Simulation summary

## Ag1 Cl9 Mn2 Tl3 in #164
r2SCAN+U+rVV10 results
Ag spin moment magnitude (with SOC): 0.19 Bohr magnetons
Mn spin moment magnitude (with SOC): 4.27 Bohr magnetons
total ms (with SOC): 9.00 μB per formula unit

## Cs5 O6 Pu1 in #12
r²SCAN results
Pu spin moment magnitude (with SOC): 1.11 Bohr magnetons
total ms (with SOC): 0.96 μB per formula unit

## Pt1 Rh5 in #38
r²SCAN results
Pt spin moment magnitude (with SOC): 0.16 Bohr magnetons
total ms (with SOC): 1.37 μB per formula unit

## Ca1 O6 Os1 Sr2 in #14
r²SCAN results
Os spin moment magnitude (with SOC): 0.82 Bohr magnetons

## C2 Cu1 O6 Tl2 in #14
r²SCAN results
Cu spin moment magnitude (with SOC): 0.66 Bohr magnetons

## CeZnSn in P63/mmc
r²SCAN results
Ce spin moment magnitude (with SOC): 1.02 Bohr magnetons

## Fe1 Ir2 Pt1 in #12
r²SCAN results
Fe spin moment magnitude (with SOC): 3.23 Bohr magnetons

## Ag1 Li2 Np1 S4 in #10
r²SCAN results
Np spin moment magnitude (with SOC): 2.44 Bohr magnetons
S spin moment magnitude (with SOC): 0.15 Bohr magnetons
total ms (with SOC): 1.90 μB per formula unit

## Mn1 Na2 Np1 Te4 in #10
r2SCAN+rVV10 results
Mn spin moment magnitude (with SOC): 4.41 Bohr magnetons
Np spin moment magnitude (with SOC): 3.35 Bohr magnetons
total ms (with SOC): 7.90 μB per formula unit

## Fe1 Ge3 Pt4 Y2 in #115
r²SCAN results
Fe spin moment magnitude (with SOC): 3.11 Bohr magnetons

## Ni1 O6 Sb1 V1 in #163
r2SCAN+U results
Ni spin moment magnitude (with SOC): 1.74 Bohr magnetons

## Cr1 Ir2 Ti3 in #123
r²SCAN results
Cr spin moment magnitude (with SOC): 1.06 Bohr magnetons
total ms (with SOC): 0.28 μB per formula unit

## Rb2ScPaSe4 in P2/m
r2SCAN+rVV10 results
Sc spin moment magnitude (with SOC): 0.22 Bohr magnetons
Pa spin moment magnitude (with SOC): 1.06 Bohr magnetons

## Ba2 Mn2 N6 Np1 in #166
r²SCAN results
Mn spin moment magnitude (with SOC): 1.42 Bohr magnetons
Np spin moment magnitude (with SOC): 1.72 Bohr magnetons

## Hf3Fe8Ge in R3m
r²SCAN results
Hf spin moment magnitude (with SOC): 0.54 Bohr magnetons
Fe spin moment magnitude (with SOC): 2.46 Bohr magnetons
total ms (with SOC): 15.97 μB per formula unit

## Fe3 Mn1 Pt12 in #123
r²SCAN results
Mn spin moment magnitude (with SOC): 4.11 Bohr magnetons
Fe spin moment magnitude (with SOC): 3.59 Bohr magnetons
total ms (with SOC): 0.14 μB per formula unit

## Al2 Pd5 Yb1 in #139
r²SCAN results
Yb spin moment magnitude (with SOC): 0.38 Bohr magnetons

## Cl6 Li1 Np1 Rb2 in #12
r2SCAN+U results
Np spin moment magnitude (with SOC): 3.56 Bohr magnetons
total ms (with SOC): 3.88 μB per formula unit

## Bi1 Fe1 O3 in #15
r2SCAN+U results
Fe spin moment magnitude (with SOC): 3.92 Bohr magnetons

## Fe4 Hf1 In1 in #216
r²SCAN results
Hf spin moment magnitude (with SOC): 0.57 Bohr magnetons
Fe spin moment magnitude (with SOC): 2.50 Bohr magnetons
total ms (with SOC): 8.46 μB per formula unit

## Ir8 La1 Sr3 in #160
r²SCAN results
Ir spin moment magnitude (with SOC): 0.07 Bohr magnetons
total ms (with SOC): 0.56 μB per formula unit

## Fe2 Pd1 Pt3 in #70
r²SCAN results
Fe spin moment magnitude (with SOC): 3.38 Bohr magnetons
Pd spin moment magnitude (with SOC): 0.22 Bohr magnetons
Pt spin moment magnitude (with SOC): 0.36 Bohr magnetons
total ms (with SOC): 7.75 μB per formula unit

## Pa3TeI7 in P3m1
r2SCAN+rVV10 results
Pa spin moment magnitude (with SOC): 1.35 Bohr magnetons
total ms (with SOC): 5.82 μB per formula unit

## Ag2 Mn1 S4 Sb1 in #31
r²SCAN results
Mn spin moment magnitude (with SOC): 3.92 Bohr magnetons
total ms (with SOC): 4.00 μB per formula unit